Simulation summary

Q: What does r2SCAN ΔSCF on r2SCAN+rVV10 geometries give for a Co atom (bonded to 10 C) of intact adsorbed CoCp2 on (2×2)-O/Ru(0001) (0.25 ML, hcp hollow) (adsorbed at an areal density of 0.99/nm²) (remark: not checked against measurements; less sure for a transition metal in a compound)?
A: The core-level Co 2p3/2 binding-energy shift (relative to Co bonded to 7 C in gaseous CoCp(CO)2, after adding the adsorbate-free surface's work function) is -1.74 eV, the initial-state part of the Co 2p3/2 shift (relative to Co bonded to 7 C in gaseous CoCp(CO)2, after adding the adsorbate-free surface's work function) is 1.74 eV and the final-state (screening) part of the Co 2p3/2 shift (relative to Co bonded to 7 C in gaseous CoCp(CO)2, after adding the adsorbate-free surface's work function) is -3.48 eV.

Task: estimate the RPBE ΔSCF on r2SCAN+rVV10 geometries result for a surface Co atom (bonded to 7 Si, and to Cl of the adsorbate; 0.5 Å below the adsorbate-free surface's top heavy atom) beside reacted InCl3 (split into Cl2In (on Co and Si) and Cl (on Co and Si)) on bare CoSi2(111), ending in a Si-Co-Si trilayer (coverage 0.91 per nm²) (remark: its lab check passed, but had no case like this; other products may be lower).
Answer: Co 2p3/2 CLS relative to the substrate component -0.25 eV

Q: What does RPBE ΔSCF on r2SCAN+rVV10 geometries give for a surface Co atom (bonded to 9 Co, and to C and S of the adsorbate; 0.3 Å above the adsorbate-free surface's top heavy atom) beside reacted thiophene (rearranged) on bare (0001)-oriented cobalt surface (adsorbed at an areal density of 1.19/nm²) (remark: its lab check passed, but had no case like this; other products may be lower; about the mean of a spin-split line)?
A: The Co 2p3/2 CLS relative to the substrate component is 0.04 eV.

Q: What does PBEsol ΔSCF on r2SCAN+rVV10 geometries give for a Co atom (in C5H5Co; bonded to 5 C, and to 3 Si of the surface) of the adsorbed product of the step Si-H* + CoCp2 → Si-Co(C5H5)* + CpH on Si(100)-(2×1), with one H on each dimer atom (coverage 0.85 per nm²) (remark: not checked against measurements; the product may have lower forms; about the mean of a spin-split line; less sure for a transition metal in a compound)?
A: The core-level Co 2p3/2 binding-energy shift (relative to Co bonded to 7 C in gaseous CoCp(CO)2) is -2.94 eV.

Q: What does RPBE ΔSCF on r2SCAN+rVV10 geometries give for a Co atom (in C6H5CoO; bonded to 6 C, and to 3 W of the surface) of the adsorbed product of the step CoCp(CO)2 → Co(C5H5)(CO)* + CO* on bare (110)-oriented tungsten surface (adsorbed at an areal density of 0.88/nm²) (remark: not checked against measurements; the product may have lower forms; less sure for a transition metal in a compound)?
A: The core-level Co 2p3/2 binding-energy shift (relative to Co bonded to 7 C in gaseous CoCp(CO)2, after adding the adsorbate-free surface's work function) is -2.63 eV.

Q: What does r2SCAN ΔSCF on r2SCAN+rVV10 geometries give for a Co atom (in C5H5Co; bonded to 5 C, and to 2 Si and 2 Ti of the surface) of reacted CoCp(CO)2 (split into C5H5Co (on Si and Ti), CO (on Ti) and CO (on Si and Ti)) on clean (001)-oriented C54 TiSi₂ surface (adsorbed at an areal density of 0.64/nm²) (remark: not checked against measurements; the thin slab distorts; the surface is metastable, as it has a lower form; other products may be lower; less sure for a transition metal in a compound)?
A: The core-level Co 2p3/2 binding-energy shift (relative to Co bonded to 7 C in gaseous CoCp(CO)2, after adding the adsorbate-free surface's work function) is -4.17 eV, the initial-state part of the Co 2p3/2 shift (relative to Co bonded to 7 C in gaseous CoCp(CO)2, after adding the adsorbate-free surface's work function) is -1.07 eV and the final-state (screening) part of the Co 2p3/2 shift (relative to Co bonded to 7 C in gaseous CoCp(CO)2, after adding the adsorbate-free surface's work function) is -3.10 eV.

Q: What does PBEsol ΔSCF on r2SCAN+rVV10 geometries give for a Co atom (bonded to H, 5 C and Co) of intact adsorbed dicobalt hexacarbonyl tert-butylacetylene on Ir(111), with a quarter layer of O in fcc hollows (2×2) (coverage 0.98 per nm²) (remark: not checked against measurements; at best metastable, as a reacted form is lower; less sure for a transition metal in a compound)?
A: The core-level Co 2p3/2 binding-energy shift (relative to Co bonded to 5 C and Co in gaseous CCTBA, after adding the adsorbate-free surface's work function) is -0.77 eV.